First-principles data

According to r²SCAN+U, monoclinic V2O3 has a mean phonon frequency (V) of 287 cm-1 and a mean phonon frequency (O) of 456 cm-1.
According to DFT-r2SCAN, BaGeTeO6 (P-31c) (at 600 K) has a cubic forces at classical thermal displacements percent of harmonic of 17, a four phonon percent of heat carrying phonons scattering of 9 and a tunnelling percent of conductivity of 9.
At the DFT-r2SCAN level, AlZn2Rh4Zr (#123) shows a phonon-limited resistivity at 300 K of 8.7 μΩ cm.
At the HSE06 + spin-orbit coupling level, p-type carriers in Th3P4 (#220) shows a highest power factor over relaxation time (300 K) of 19 ×10¹⁰ W/(m K² s), a highest power factor over relaxation time (600 K) of 49 ×10¹⁰ W/(m K² s) and a highest power factor over relaxation time (900 K) of 77 ×10¹⁰ W/(m K² s).